orthorhombic Pr6Zn5 (Immm, no. 71)
functional: DFT (r2SCAN)
remark: 4f moments left out
magnetic moment per atom: 0.00 μ_B/atom

monoclinic In15P8RuSb8 (C2, no. 5)
functional: r²SCAN+rVV10
magnetic moment per atom: 0.00 μ_B/atom

orthorhombic Ag6SnZn (Amm2, no. 38)
functional: DFT (r2SCAN)
magnetic moment per atom: 0.00 μ_B/atom

monoclinic Al24Ga7N32Y (Cm, no. 8)
functional: r²SCANh
magnetic moment per atom: 0.00 μ_B/atom

ZrAl8C7 (R-3m)
functional: hybrid DFT (HSE06)
magnetic moment per atom: 0.00 μ_B/atom

trigonal Ca2N2Ti (P-3m1, no. 164)
functional: r²SCAN+rVV10
magnetic moment per atom: 0.00 μ_B/atom

orthorhombic HfIr2 (Cmmm, no. 65)
functional: DFT-PBEsol
magnetic moment per atom: 0.00 μ_B/atom

La3AsO6 (Cmc21)
functional: DFT (r2SCAN)
magnetic moment per atom: 0.00 μ_B/atom

triclinic Co2Sn13 (P-1, no. 2)
functional: r²SCAN+rVV10
magnetic moment per atom: 0.00 μ_B/atom

BaLaAlO4 (P212121)
functional: r²SCAN+rVV10
magnetic moment per atom: 0.00 μ_B/atom

columbite-type MgO6V2
functional: SCAN
magnetic moment per atom: 0.00 μ_B/atom

BiGaTe2 (R-3m)
functional: r²SCAN+rVV10
magnetic moment per atom: 0.00 μ_B/atom

Rh6AgGa5 (Cmmm)
functional: DFT (r2SCAN)
magnetic moment per atom: 0.00 μ_B/atom

ZrTi2Ga5 (I4/mmm)
functional: r²SCAN+rVV10
magnetic moment per atom: 0.00 μ_B/atom

TbGeO3Cl (C2/m)
functional: DFT (r2SCAN)
remark: 4f moments left out
magnetic moment per atom: 0.00 μ_B/atom

tetragonal AgCd2Se4Tl (I-42m, no. 121)
functional: DFT (r2SCAN)
magnetic moment per atom: 0.00 μ_B/atom